DFT results

At the r2SCAN meta-GGA level, KErO2 (R-3m) shows a mean linear thermal expansion at 300 K in the full quasi-harmonic approximation by r2SCAN of 13.1 10⁻⁶/K, a share of the positive part of the expansion at 300 K that modes with a negative Grüneisen parameter cancel, by r2SCAN of 0.00 % and a mismatch between 17 × 10⁻⁶/K and the mean linear thermal expansion at 300 K by r2SCAN of 4.7 10⁻⁶/K.